Computed values

KHCO2 [Cmcm]
functional: r2SCAN
H–C nearest-neighbor distance: 1.11 Å
C–O nearest-neighbor distance: 1.26 Å
K–O nearest-neighbor distance: 2.81 Å

monoclinic Pb₂O(OH)I [C2/m]
functional: r²SCAN+rVV10
O–H nearest-neighbor distance: 0.97 Å
Pb–O nearest-neighbor distance: 2.26 Å
H–I nearest-neighbor distance: 2.55 Å

orthorhombic Sc₂VC₃ [Pbam]
functional: r2SCAN
shortest C–C bond length: 1.51 Å
V–C nearest-neighbor distance: 2.01 Å
Sc–C nearest-neighbor distance: 2.24 Å

monoclinic PbBiVO₅ [C2/m]
functional: r2SCAN
V–O nearest-neighbor distance: 1.70 Å
Bi–O nearest-neighbor distance: 2.18 Å
Pb–O nearest-neighbor distance: 2.44 Å

tetragonal Rb₅Fe₃O₆ [I4̄2d]
functional: r²SCAN+U
Fe–O nearest-neighbor distance: 1.84 Å
Rb–O nearest-neighbor distance: 2.73 Å

tetragonal Mg₂IrSi₂ [P4/mbm]
functional: r2SCAN
shortest Si–Si bond length: 2.34 Å
Ir–Si nearest-neighbor distance: 2.43 Å
Mg–Si nearest-neighbor distance: 2.66 Å

C15H11Cl2NO2 [P-1]
functional: r²SCAN+rVV10
H–N nearest-neighbor distance: 1.02 Å
C–H nearest-neighbor distance: 1.08 Å
C–O nearest-neighbor distance: 1.23 Å
C–N nearest-neighbor distance: 1.35 Å
shortest C–C bond length: 1.38 Å
C–Cl nearest-neighbor distance: 1.74 Å

orthorhombic Sc₄Co₃Ir [Pmmm]
functional: r2SCAN
Sc–Co nearest-neighbor distance: 2.71 Å
Sc–Ir nearest-neighbor distance: 2.74 Å